1. hydrogen-covered silicon (001)-2×1 surface containing nonrebonded SB steps, reaction Ge2H6(g) + H* → GeH3* + GeH4(g) (exchange with a surface group; the molecule's Ge atom gives one of its own H atoms to the leaving group, and takes the surface's) at a surface Si atom at a step's edge, 4.73 nm² surface cell: transition-state theory on rev-vdW-DF2//r2SCAN+rVV10 (remark: not checked against measurements) log10 k (s⁻¹) for barrier crossing from the adsorbed state, 800 °C 7.1
2. AlN(10-10) with NH2 on every surface Al and H on every surface N, one per atom, reaction N-H* + AlBr3 → N-AlBr2* + HBr (first ligand exchange), 0.93 nm² surface cell: transition-state theory on ωB97M-V//r2SCAN+rVV10 (remark: r2SCAN+rVV10 missed its lab check on barriers; the products lie above the transition state) log10 k (s⁻¹) for barrier crossing from the adsorbed state, 100 °C 4.2, log10 k (s⁻¹) for barrier crossing from the adsorbed state, 200 °C 5.9, log10 k (s⁻¹) for barrier crossing from the adsorbed state, 300 °C 6.9, log10 k (s⁻¹) for barrier crossing from the adsorbed state, 400 °C 7.6
3. hydrogen-terminated (100) surface of Si0.5Ge0.5 (2×1 reconstruction, one H per dimer atom), reaction Si-H* + HfCl4 → Si-HfCl3* + HCl (ligand exchange on a hydrogen-ended surface), 1.22 nm² surface cell: transition-state theory on rev-vdW-DF2//r2SCAN+rVV10 (remark: not checked against measurements; one random arrangement of the alloy; the products lie above the transition state) log10 k (s⁻¹) for barrier crossing from the adsorbed state, 300 °C -0.5, log10 k (s⁻¹) for barrier crossing from the adsorbed state, 400 °C 1.6
4. beta-Si3N4 (0001) surface, 6.0 NH2/nm² + 6.0 NH/nm², reaction N-H* + BCl3 → N-BCl2* + HCl (first ligand exchange), 1.50 nm² surface cell: transition-state theory on rev-vdW-DF2//r2SCAN+rVV10 (remark: r2SCAN+rVV10 missed its lab check on barriers; the saddle may be that of another motion) log10 k (s⁻¹) for barrier crossing from the adsorbed state, 100 °C 1.6, log10 k (s⁻¹) for barrier crossing from the adsorbed state, 200 °C 4.0, log10 k (s⁻¹) for barrier crossing from the adsorbed state, 300 °C 5.6, log10 k (s⁻¹) for barrier crossing from the adsorbed state, 400 °C 6.7
5. H-covered GaN(0001) with a 2×2 N-adatom reconstruction, reaction H* + H* → H2(g) (recombinative desorption) at an adatom and the nearest rest atom (N-H and Ga-H), 1.05 nm² surface cell: transition-state theory on HSE06-D3(BJ)//r2SCAN+rVV10 (remark: r2SCAN+rVV10 missed its lab check on barriers) decadic logarithm of the kinetic constant for passing over the barrier, k in s⁻¹, at 700 °C -2.5, decadic logarithm of the kinetic constant for passing over the barrier, k in s⁻¹, at 900 °C 0.2, decadic logarithm of the kinetic constant for passing over the barrier, k in s⁻¹, at 1100 °C 2.2
6. low-cristobalite SiO2(101) with 4.9 single silanol groups per square nanometre, reaction O-H* + ZrCl4 → O-ZrCl3* + HCl (first ligand exchange), 1.63 nm² surface cell: transition-state theory on HSE06-D3(BJ)//r2SCAN+rVV10 (remark: r2SCAN+rVV10 missed its lab check on barriers; a lower path may exist; the saddle may be that of another motion) log10 k (s⁻¹) for barrier crossing from the adsorbed state, 100 °C 6.1, log10 k (s⁻¹) for barrier crossing from the adsorbed state, 200 °C 7.8, log10 k (s⁻¹) for barrier crossing from the adsorbed state, 300 °C 8.9, log10 k (s⁻¹) for barrier crossing from the adsorbed state, 400 °C 9.6
7. hydrogen-passivated germanium (110) surface outside the reaction site, reaction SiH2Cl* + H* → SiH2* + HCl(g) (elimination from an adsorbed fragment; the group's Cl leaves with the other site's H) at two bonded surface atoms (Ge-SiH2Cl and Ge-H), 1.36 nm² surface cell: transition-state theory on rev-vdW-DF2//r2SCAN+rVV10 (remark: not checked against measurements; the products lie above the transition state) decadic logarithm of the kinetic constant for passing over the barrier, k in s⁻¹, at 300 °C -3.1, decadic logarithm of the kinetic constant for passing over the barrier, k in s⁻¹, at 400 °C -0.8, decadic logarithm of the kinetic constant for passing over the barrier, k in s⁻¹, at 500 °C 1.0
8. hydroxylated α-Al2O3(0001), with 15.3 bridging OH per nm², reaction O-H* + O-SiH2(NHtBu)* → (O)2SiH2* + tBuNH2 (later ligand exchange; following O-H* + SiH2(NHtBu)2 → O-SiH2(NHtBu)* + tBuNH2; the grafted Si is bonded to one O of the surface), 1.37 nm² cell: transition-state theory on r2SCAN+rVV10 (remark: this method missed its lab check on barriers; a higher saddle may lie on the way) decadic logarithm of the kinetic constant for passing over the barrier, k in s⁻¹, at 100 °C 2.0, decadic logarithm of the kinetic constant for passing over the barrier, k in s⁻¹, at 200 °C 4.1, decadic logarithm of the kinetic constant for passing over the barrier, k in s⁻¹, at 300 °C 5.5, decadic logarithm of the kinetic constant for passing over the barrier, k in s⁻¹, at 400 °C 6.5